Calculated properties

Compound	Space group	Case	Method	Remark	Result
the aqueous equilibrium [ZnF3(H2O)2]⁻ ⇌ [ZnF3(OH)(H2O)]²⁻ + H⁺	-	-	r2SCAN-D4/SMD//B3LYP-D4 with 12 explicit outer waters	the same calculation in ωB97M-V/SMD missed its lab check; the method's mean absolute error on like measurements is 2.6 log units	pKa at 25 °C 8.5
reaction AlH(CH3)2F* + TaF4* → Ta(CH3)F4* + AlH(CH3)F* on the Al-terminated Al3Ta(110) surface	-	-	optB88-vdW//rev-vdW-DF2	the same calculation in rev-vdW-DF2 missed its lab check	activation barrier from the separately adsorbed reactants 1.49 eV
+2 charge state of the peroxide created when holes self-trap in amorphous 3:1:2 In-Ga-Zn oxide	-	charge +2, as a peroxide ion, with O bonded to Zn at 2.08 Å, In at 2.20 Å, and O bonded to In at 2.22 Å, In at 2.27 Å, Zn at 2.29 Å	r2SCAN meta-GGA	a learned potential made the glass; the holes would rather be in the valence band	O-O bond length 1.495 Å; highest harmonic wavenumber of the defect's atoms, with the host held 842 cm-1; mean Bader charge of that O -0.71 e
4H-silicon carbide	-	point defect Nb_Si, polytype 4H, cubic (k) Si site, charge state +1, N_def = 1E20 cm^-3, direction-averaged, carrier scattering of phonons omitted	PBEsol (partly with r2SCAN force constants) + T-matrix and Boltzmann transport	the same calculation in r2SCAN missed its lab check on dopants that give free carriers; the defect's scattering is probably a little low; from a small supercell, whose images affect the defect strongly	reduction of the lattice thermal conductivity at 300 K 63 %; added thermal resistivity at 300 K 3.9 m K/kW
wurtzite GaN doped with 16.7% Sc on the cation sites, with the dopants aligned in continuous columns along the c axis	-	no external stress, supercell composition Ga40Sc8N48	DFT-LDA	not checked against measurements	electromechanical coupling kt² 4.4 %
clean Ge(001)-(2×1)	-	reaction GeH4(g) → GeH3* + H* (dissociative adsorption) at the two atoms of one dimer (bare Ge and bare Ge), slab model with a 2.56 nm² lateral cell	r2SCAN+rVV10	-	length of the new Ge-Ge bond in the product 2.43 Å; length of the new H-Ge bond in the product 1.54 Å
wurtzite aluminum nitride	P63mc, no. 186	B_Al–V_Al pair, lowest-energy structure taken separately for each charge	r2SCAN meta-GGA	not checked against measurements	relaxation volume (charge -3, Fermi level at the valence band top) -3.3 Å³; relaxation volume (charge -3, Fermi level at the conduction band bottom) -23.6 Å³; slope of the formation energy with tensile biaxial strain in the (001) plane (charge -3, Fermi level at the valence band top) -342 meV/%; slope of the formation energy with tensile strain under uniaxial stress along [100] (charge -3, Fermi level at the valence band top, minimum over orientations) -162 meV/%; slope of the formation energy with tensile strain under uniaxial stress along [100] (charge -3, Fermi level at the valence band top, maximum over orientations) -95 meV/%
(211) twin boundary in rutile SnO2	-	-	r2SCAN meta-GGA	not checked against measurements	work of separation 2.61 J/m²
Pt (111), bare	-	reaction [C6H7N]* + Ru(tmm)(CO)3 → [C6H7N]Ru(tmm)(CO)2* + CO (Ru(tmm)(CO)3 = tricarbonyl(trimethylenemethane)ruthenium) at a full inhibitor layer of aniline (bound by aniline → aniline*; 1.8 per nm²), 1.67 nm² of surface per supercell	r2SCAN+rVV10	not checked against measurements	reaction energy (from the separated reactants to the adsorbed products) -1.72 eV
SiH4 on Si(100)-(2×1) with each dimer atom capped by a single H	-	not dissociated, surface concentration 0.85E14 cm-2	RPA+rSE@PBEsol//r2SCAN+rVV10	not checked against measurements	adsorption energy (negative if bound) -0.21 eV
one NH3 molecule on free-standing graphene with a six-atom hole (one ring)	-	-	HSE06-D3(BJ) on r2SCAN+rVV10 geometries	r2SCAN+rVV10 missed its lab check on the few such cases measured; one such state, which may not be the lowest	energy relative to the free gas (dissociated and chemisorbed) -8.27 eV
isolated neutral Ni–Se atom pair	-	lowest-energy electronic solution found, vs. two non-interacting atoms	scalar-relativistic MP2	not checked against measurements	interaction energy (0.25 Å apart) 9768.0 eV; interaction energy (0.8 Å apart) 284.7 eV; interaction energy (0.9 Å apart) 163.1 eV; interaction energy (1 Å apart) 95.39 eV; interaction energy (1.1 Å apart) 56.72 eV; interaction energy (1.2 Å apart) 33.18 eV
bond scission in cyclo[C(CH(CH3)2)CH2CH2C(CH3)CHCH]* that forms cyclo[C(CH(CH3)2)CHCH2C(CH3)CHCH]* and an adatom of H on Ru(10-15)	-	-	rev-vdW-DF2	this method missed its lab check	activation barrier from the adsorbed reactant 0.17 eV; energy of the transition state relative to the gas-phase reactant -3.10 eV
gas-phase reaction Al(EtCp)(CH3)2 → Al(cyclo[C(CH2CH2)CHCHCHCH])(CH3) + CH4	-	-	transition-state theory on r2SCAN-D4//PBE0-D3(BJ) with Lindemann falloff	the same calculation in ωB97M-V missed its lab check on main-group rates	log10 of the rate constant in s⁻¹ (300 °C, in 100 Pa of N2) -5.1
wurtzite gallium(III) nitride	-	point defect Mn_Ga, charge -1, spin 5/2, about C3v symmetry, nucleus: Ga with 4 N at 1.91 to 1.96 Å, 3.18 Å from the atom with the most spin, mean of 3 alike	HSE06 hybrid DFT	the isotropic part lacks core polarization	principal ⁶⁹Ga hyperfine value (smallest in size) 7.41 MHz; principal ⁶⁹Ga hyperfine value (middle in size) 8.13 MHz; principal ⁶⁹Ga hyperfine value (largest in size) 9.60 MHz
α-cristobalite SiO2(101) with a single-silanol density of 4.9 nm⁻²	-	band of the O-H stretch of OH bonded to Si (the lower in wavenumber of 2 such; one mode per cell) at the reacting site after the step O-H* + SiH2I2 → O-SiH2I* + HI, computational cell 1.6 nm² in area	DFT (PBEsol)	such values missed their lab check in r2SCAN+rVV10; the product may have lower forms	harmonic wavenumber 3508 cm-1
monoclinic IGZO (InGaZnO4)	P2/m, no. 10	interstitial germanium (Ge_i) diffusion, with its cations ordered, path: the lowest for long-range travel along one line, charge +2	r2SCAN meta-GGA	a rival form or path lies close; it may have changed its form; not checked against measurements	migration barrier at +2% biaxial strain in the (001) plane 1.434 eV
isolated neutral Zn–I atom pair	-	Φ = V/VC, with VC the bare-nucleus Coulomb repulsion, lowest electronic state found	scalar-relativistic r2SCAN	not checked against measurements	screening function (2.2 Å apart) -0.000108; screening function (2.4 Å apart) -0.000162
gas-phase reaction RuOF3 → RuOF2 + F	-	-	rev-vdW-DF2//PBE0-D3(BJ)	not checked against measurements; a ground state's spin is unsure	reaction enthalpy at 298 K 346.4 kJ/mol
surface reaction Al(C2H5)2_ads → Al(C2H5)_ads + C2H5_ads on Al3Ti(110), Al termination	-	-	RPBE//rev-vdW-DF2	this method puts whole depositions too far uphill	reaction energy (each species adsorbed separately) -0.09 eV
wurtzite CdSe	P63mc	interstitial Cl	DD-RSH-CAM	-	distance from the Cl atom to its nearest neighbour, Cd (charge -1) 2.67 Å
gas-phase dissociation ZnEt2(NHMe2)⁺ → ZnEt2 + HNMe2⁺	-	-	ωB97M-V//ωB97X-D3(BJ)	not checked against measurements	dissociation energy at 0 K 1.58 eV
the reaction Ir(MeCp)(chd)* + O* → Ir(cyclo[CH2CHCHCHCHCH])(MeCp)* + OH* on Ir(211)	-	chd: 1,3-cyclohexadiene	rev-vdW-DF2	this method puts whole depositions too far uphill; a pose with a barely broken bond is lower	reaction energy (each species adsorbed separately) -0.95 eV
gaseous Ir(O2CH)	-	name: (formato)iridium	binary-encounter-Bethe (BEB) theory on Hartree-Fock orbitals with an ωB97M-V threshold	not checked against measurements; Hartree-Fock's electronic state may differ from DFT's; a ground state's spin is unsure	total electron-impact ionization cross section at 10 eV 0.123 Å²; total electron-impact ionization cross section at 12 eV 0.653 Å²; total electron-impact ionization cross section at 15 eV 1.90 Å²; total electron-impact ionization cross section at 20 eV 4.05 Å²; total electron-impact ionization cross section at 30 eV 7.24 Å²; total electron-impact ionization cross section at 50 eV 9.99 Å²
hydroxylated α-Al2O3(0001) slab carrying 15.3 bridging OH groups per square nanometer of surface	-	surface Al atom (bonded to 5 O; 1.4 Å below the adsorbate-free surface's top heavy atom) beside the adsorbed product of the step O-H* + MoF6 → O-MoF5* + HF, surface coverage 0.73 nm⁻²	HSE06 ΔSCF on r2SCAN+rVV10 geometries	its lab check passed, but had no case like this; its calibration, in a metal, may not carry over; the product may have lower forms	core-level Al 2p3/2 binding energy (from the vacuum level of the adsorbate-free surface, calibrated to one measured line) 78.03 eV
reaction intermediate of Pt(CH3)2 + N2H4 → Pt(CH3)2(NH2)2 (oxidative addition, gas phase)	-	singlet, with both the reactant and the product bonds	PW6B95-D3(BJ)//ωB97X-D3(BJ)	not checked against measurements	enthalpy at 298 K relative to the separated reactants -65.9 kJ/mol
gas-phase dissociation WCl5(NHMe)⁻ → WCl5 + NHMe⁻	-	-	ωB97M-V//ωB97X-D3(BJ)	not checked against measurements; far from the other functionals	dissociation energy at 0 K 5.60 eV
Hf0.5Zr0.5O2:Ba (Pca2₁, 3.12% cation-site substitution, 1.56% of O sites vacant for charge balance)	-	(001)-oriented film, ε = 0% (biaxial), one Zr16Hf15BaO63 special quasirandom structure, monodomain, x1 along the long cell axis, x3 along P referenced to fluorite	r2SCAN+rVV10	-	clamped-ion piezoelectric constant e33 0.60 C/m²; internal-strain part of the piezoelectric constant e33 -2.11 C/m²; clamped-ion elastic constant C33 422 GPa
triclinic ordered Hf0.5Zr0.5O2	P-1, no. 2	point defect Si_O, at the 2i position of the ordered alloy, a site surrounded by 1 Hf, 2 Zr and 1 O atoms at 2.20 Å on average	r2SCAN meta-GGA	-	distance from the Si atom to its nearest neighbour, O (charge +6) 1.71 Å; displacement of the Si atom from the lattice site (charge +6) 1.94 Å; distance from the Si atom to its nearest neighbour, O (charge +4) 1.67 Å; displacement of the Si atom from the lattice site (charge +4) 1.39 Å; distance from the Si atom to its nearest neighbour, O (charge +2) 1.72 Å; displacement of the Si atom from the lattice site (charge +2) 1.36 Å
α-quartz germanium oxide	-	point defect H_i, charge 0, spin 1/2, about C1 symmetry, nucleus: O with 2 Ge at 1.73 to 1.78 Å, 1.78 Å from the atom with the most spin	HSE06 hybrid DFT	this charge is never the stable one	net p spin on the atom (in its PAW sphere) 0.030 electrons
single Li atom on a freestanding h-BN sheet, one layer thick, with a divacancy	-	-	r2SCAN+rVV10	not checked against measurements; leaving the opening costs more	barrier to pass through the sheet from where it lands 0.49 eV
gas-phase dissociative ionization e⁻ + (CF3)2C=CH2 → CF3CCH2⁺ + CF3 + 2 e⁻	-	parent molecule: hexafluoroisobutene	ωB97M-V//ωB97X-D3(BJ)	-	thermochemical threshold energy at 0 K 13.72 eV